Simulation summary

Compound  System  Theory  Remark  Thermodynamic charge transition level ε(+3/+1) above the valence-band maximum of bixbyite In2O3 [eV]
oxygen vacancy after H addition in the near-interface region of Al2O3 (amorphous) on In2O3(001) (bixbyite)  located in bixbyite-type In2O3 at a distance of 2.4 Å from interface 1  HSE06 hybrid DFT  one site in one model; the passivant doesn't stay bonded at the defect; its depth differs with its charge; this method missed its lab check  2.48